Computed values

Calculations on a neutral Cu vacancy (site 3 of 7) in ZnCu<sub>14</sub>Ge in No. 38 (periodic cell with 48 atoms) with r²SCAN yield a density of states within about 0.4 eV of the Fermi level of 0.293 states/eV per atom. With OFR2, we obtain for La on the Zr site in AlB2-type ZrB<sub>2</sub> (1 of 8 replaced) a substitution energy of 3.7 eV.